With DFT-PBEsol, we obtain for BaS2O in Aea2 (remark: doubtful: the cell and its end members may not have kept one structure) an energy of mixing from BaO3 and BaS3 in the Aea2 structure of 119.0 meV/atom.